{"compound": "SiO2(101) (α-cristobalite, single SiOH: 4.9 nm⁻²)", "system": "O atom (in C6H19AlHfN3O2; bonded to Al and Hf) of the adsorbed product of the step Al-O-H* + Hf(NMe2)4 → Al-O-Hf(NMe2)3* + HNMe2 (earlier: AlMe3 monomer binds at O-H and loses Me as CH4, then H2O replaces the grafted group's Me with OH, releasing CH4 (twice)), at a coverage of 0.61/nm²", "method": "r2SCAN ΔSCF on r2SCAN+rVV10 geometries", "remark": "not checked against measurements; the product may have lower forms", "shift in O 1s core ionisation energy relative to oxygen attached to 2 H in H2O gas [eV]": -3.89, "O 1s BE shift, initial-state part (reference: O bonded to 2 H in gas-phase H2O) [eV]": -0.62, "final-state term of ΔBE(O 1s) vs. gas-phase H2O (reference O bonded to 2 H) [eV]": -3.27}